Computed values

compound  system  functional  remark  (2+/0) thermodynamic transition level below the conduction band edge [eV]  (2+/0) thermodynamic transition level above the valence band edge [eV]
hole-induced peroxide defect in amorphous InGaZnO4 (self-trapped holes, net charge +2)  in a few-Å radius around an O site at the VB edge, original nearest neighbors Ga 1.87 Å, Zn 1.94 Å, Zn 2.07 Å  HSE  a learned potential made the glass; not checked against measurements, and a related check on crystals missed; one site in one model  1.52  0.96